DFT (LDA) gives Mn2NiTe4 (Fd-3m, cubic) a density of states within about 0.4 eV of the Fermi level of 0.736 states/eV per atom, a spin polarisation near the Fermi level of -4.73 % and a largest spin moment on one atom of 3.062 μB.
PBE+D3(BJ) predicts that CuInO (C2/c, monoclinic) has a density of states within about 0.4 eV of the Fermi level of 0.176 states/eV per atom.
PW91 gives CoPtSi4 (I41/amd, tetragonal) (lattice parameters set to CoNiSi4 values) a density of states within about 0.4 eV of the Fermi level of 0.188 states/eV per atom.
DFT (PBEsol) gives Ag2Al3Y (P6/mmm, hexagonal) (lattice parameters set to YNi2Al3 values) a density of states within about 0.4 eV of the Fermi level of 0.363 states/eV per atom.
DFT (PBE) predicts that FeB-type hafnium monosilicide has a density of states within about 0.4 eV of the Fermi level of 0.284 states/eV per atom.
DFT (LDA) gives MoTe8W3 (Pm, monoclinic) (at p = 8 GPa) a density of states within about 0.4 eV of the Fermi level of 0.315 states/eV per atom.
vdW-DF gives CHf4NS2 (P-3m1, trigonal) a density of states within about 0.4 eV of the Fermi level of 0.320 states/eV per atom.
DFT (PBE) predicts that MoNb2Se8W (Pmm2, orthorhombic) has a density of states within about 0.4 eV of the Fermi level of 0.471 states/eV per atom.